Formula & Space group & Method & Calculated least direct gap by G0W0 with spin-orbit coupling [eV] & Calculated excess of the least direct gap over the band gap by G0W0 with spin-orbit coupling [eV] \\
\hline
Cs-Al-Bi compound Cs3AlBi2 & C2/m & G₀W₀@r2SCAN (with r2SCAN's spin-orbit coupling added) & 1.20 & 0.05 \\
MgSi2B6 & R3m & G₀W₀@r2SCAN & 3.32 & 0.21 \\
ZnTa2O6 (zinc tantalum oxide) & P42/mnm & G₀W₀@r2SCAN (with r2SCAN's spin-orbit coupling added) & 4.77 & 0.00 \\
BePtS2 & P42/mmc & G₀W₀@r2SCAN (with r2SCAN's spin-orbit coupling added) & 2.45 & 0.66 \\